ZrNbFe₃Co (space group R3m, no. 160)
functional: DFT-PBEsol
density of states within about 0.4 eV of the Fermi level: 1.168 states/eV per atom
largest spin moment on one atom: 1.324 μB

TiCoPtAl (space group F4̄3m, no. 216)
functional: OFR2
volume: 14 Å³ per atom

SrCu₄Sb₄ (space group I4/m, no. 87)
functional: hybrid DFT (HSE06)
density of states within about 0.2 eV of the Fermi level: 0.292 states/eV per atom

TiWMoCo₅ (space group Amm2, no. 38)
functional: DFT-PBEsol
density of states within about 0.2 eV of the Fermi level: 1.047 states/eV per atom
spin polarisation near the Fermi level: 9.24 %
shear modulus (Hill average): 78.73 GPa
Young's modulus (Hill average): 214.3 GPa
largest spin moment on one atom: 0.348 μB
Poisson's ratio (Hill average): 0.361